1. RuCoCu intermetallic (space group P-3m1), (10-10)-oriented surface, 8.9 Å thick: HSE12 (remark: doubtful) workfunction 4.29 eV
2. La3Pd2CuAl3 (space group P-62m), (10-10) surface, 12.5 Å film: r²SCAN workfunction 2.44 eV
3. Ba6Au2Al (space group Fmmm), (100) surface, 11.4 Å film: vdW-DF2 workfunction 2.88 eV
4. barium arsenide Ba2As (space group I4/mmm), (100)-oriented surface, 4.9 Å thick: r²SCAN workfunction 2.23 eV
5. FeCo2 intermetallic (space group C2/m), (001)-oriented surface, 15.8 Å thick: SOGGA workfunction 4.29 eV
6. iron silicide Fe13Si2 (space group C2/m), (100)-oriented surface, 11.3 Å thick: HSE (remark: doubtful) workfunction 4.32 eV
7. Ru5Ir6Co intermetallic (space group Immm), (001)-oriented surface, 5.7 Å thick: GGA-PBEsol workfunction 5.29 eV
8. Mg4Sc5Rh (space group P4/mmm), (110) surface, 9.2 Å film: GGA-PBEsol workfunction 3.54 eV
9. zirconium cobalt germanide ZrCo4Ge6 (space group I-42m), (100)-oriented surface, 9.2 Å thick: r²SCAN+rVV10 workfunction 4.57 eV
10. Ta3Al intermetallic (space group Cmcm), (010)-oriented surface, 14.2 Å thick: r²SCAN workfunction 4.50 eV
11. SrMnSi (space group P4/nmm), (100) surface, 3.9 Å film: r²SCAN workfunction 3.41 eV
12. HfTi4N4 (space group I4/m), (001) surface, 6.3 Å film: HSE workfunction 2.46 eV
13. TaRh2Al (space group I4/mmm), (100) surface, 10.1 Å film: mBEEF workfunction 4.73 eV
14. HfZrSbAs(11-20) (space group P-6m2), 3.9 Å thick: r²SCAN workfunction 4.61 eV
15. CoCu (space group P4/nmm), (100) surface, 3.6 Å film: GGA-PBEsol workfunction 4.87 eV
16. Sc5Co intermetallic (space group C2/m), (100)-oriented surface, 10.1 Å thick: GGA-PBEsol workfunction 3.20 eV
17. lanthanum cobalt aluminum silicide La3CoAl3Si2, film, in (10-10) orientation,, with a thickness of about 12 Å, orientation given in the ordered crystal's own axes: rMS-RPBEl workfunction 2.53 eV
18. yttrium copper phosphide YCu4P2 (space group P42/mnm), (001)-oriented surface, 3.7 Å thick: r²SCAN workfunction 3.56 eV
19. Sr3Al2Ge4 (space group C2/m), (110) surface, 11.8 Å film: HSE (remark: doubtful: the differences between the cells may be largely numerical noise or rounding) workfunction 3.06 eV
20. Sr4Cu2Al3 (space group C2/m), (010) surface, 8.0 Å film: GGA-PBEsol workfunction 2.60 eV
21. SrMg2Ag4, (100) film, about 11 Å thick (on the ordered crystal's own axes): r²SCAN workfunction 3.93 eV
22. Ca3FeN3 (space group Cmcm), (001) surface, 12.4 Å film: GGA-PBEsol workfunction 2.94 eV
23. tin nickel selenide SnNi2Se3 (space group P-3m1), (0001)-oriented surface, 5.1 Å thick: r²SCAN-L workfunction 4.13 eV
24. Mg2Pd3Zn intermetallic (space group P4/mmm), (110)-oriented surface, 8.4 Å thick: WC workfunction 4.15 eV
25. GeSbTe3 (space group P21/m), isolated sheet, 1-layer: r²SCAN workfunction 4.92 eV
26. Sc3Ru2NiSn3 intermetallic (space group P-62m), (10-10)-oriented surface, 12.8 Å thick: HSE workfunction 3.95 eV
27. tantalum niobium carbide Ta4NbC5 (space group I4/m), (001)-oriented surface, 8.9 Å thick: r²SCAN workfunction 3.44 eV
28. tin selenide Sn2Se3 (space group R-3c), (10-11)-oriented surface, 8.7 Å thick: HSE workfunction 5.18 eV
29. PtIn2, (101) film, about 11 Å thick, with Ga for the outermost In: GGA-PBEsol workfunction 4.47 eV
30. palladium selenide PdSe (space group P42/mmc), (101)-oriented surface, 9.5 Å thick: GGA-PBEsol workfunction 5.21 eV
31. Nb5Ru intermetallic (space group P4/mmm), (110)-oriented surface, 6.8 Å thick: HISS workfunction 4.60 eV
32. barium gold silicide BaAu3Si (space group R3m), (11-20)-oriented surface, 16.9 Å thick: r²SCAN (remark: doubtful: the cells may differ in a second way, such as a distortion that only some of them made, so their differences needn't come from the stated change) workfunction 4.19 eV